Simulation summary

crystal, symmetry, system, theory, remark, highest Γ-point phonon frequency [cm⁻¹]
Hf3S4Se2, "P-3m1, no. 164", -, PBE+D3(BJ), without LO-TO splitting, 326
Pb2ZrSnO6, I4mm, -, MACE-MPA-0 (machine-learned potential), without LO-TO splitting, 727
KTlCl2 (potassium thallium chloride), "P-3m1, no. 164", on the lattice of KTlBr2, r²SCAN, without LO-TO splitting, 132
fluorite-type cobalt disilicide, -, +1.5% biaxial strain in the (001) plane, GFN1-xTB (tight binding), without LO-TO splitting, 333